Computed values

Task: estimate the DFT (LDA) result for Ge$_2$SeS [Pmc2$_1$] (remark: doubtful: it includes the strain energy of another functional's geometry).
Answer: energy of mixing from GeSe and GeS in the Pnma structure 6.289 meV/atom

Q: What does DFT (LDA) give for Ge$_4$Se$_3$S [Pm] (remark: doubtful: it includes the strain energy of another functional's geometry)?
A: The energy of mixing from GeSe and GeS in the Pnma structure is 5.159 meV/atom.